Calculated properties

r2SCAN predicts that an O vacancy in the near-interface region of amorphous Al₂O₃ on (001)-oriented bixbyite In₂O₃ (7.3 Å into the bixbyite In2O3 from interface 1, at a site bonded to 4 In) (remark: one site in one model; shallow levels aren't counted) has a stable charge state across the band gap of bixbyite In₂O₃ of 2 e.